Calculated properties

We ran rVV10 on Pb substituting for Sn in TiSnTaSe6 (P3m1) (1 in 4) and found that its substitution energy is 1.09 eV.
When a vanadium substitutional on Ti (site 3 of 3) in rhombohedral Ti3Cr2CN4 (R3m, no. 160) (1 out of 12) is calculated with SevenNet-l3i5 (machine-learned potential), the substitution energy is 0.86 eV.
We ran r2SCAN on a Bi substitutional on Se (site 6 of 7) in monoclinic MoW3SSe7 (Pm, no. 6) (1 out of 14) (remark: doubtful: it includes the strain energy of another functional's geometry) and found that its substitution energy is 2.33 eV.
We ran r2SCAN+rVV10 on a Mn substitutional on Ti (site 1 of 3) in tetragonal Ti3HfC2N2 (P4mm, no. 99) (1 out of 12) and found that its substitution energy is 2.97 eV.
When a Pd substitutional on vanadium in zircon-type lutetium orthovanadate (1 out of 6) is calculated with optB88-vdW (remark: doubtful: it includes the strain energy of another functional's geometry), the substitution energy is 10.98 eV.
When Hf substituting for In (site 1 of 2) in In2GaAl3P6 (P3m1) (1 in 6) is calculated with PBEsol, the substitution energy is 0.09 eV.
We ran PET-OMat-S (machine-learned potential) on a C substitutional on P (site 4 of 4) in monoclinic Ga3In2P4Sb (Cm, no. 8) (1 out of 12) and found that its substitution energy is 2.88 eV.
We ran LDA on a Pb substitutional on In in monoclinic In2S2Se (C2/c, no. 15) (1 out of 12) (remark: doubtful: it includes the strain energy of another functional's geometry) and found that its substitution energy is 1.23 eV.
When a Te substitutional on As (site 2 of 5) in monoclinic Ga2In2BAs5 (Cm, no. 8) (1 out of 15) is calculated with vdW-DF3-opt1 (remark: doubtful: it includes the strain energy of another functional's geometry), the substitution energy is 0.79 eV.
When Pb substituting for Ga in LaGa3 (P63/mmc) (1 in 18) is calculated with PBEsol, the substitution energy is 0.71 eV.
When a P substitutional on Si (site 3 of 5) in orthorhombic ordered Si0.5Ge0.5 (Pmm2, no. 25) (1 out of 16) is calculated with PBEsol, the substitution energy is 0.42 eV.
When a Se substitutional on Sb in rhombohedral antimony telluride (1 out of 14) is calculated with r2SCAN+D3(BJ), the substitution energy is 1.23 eV.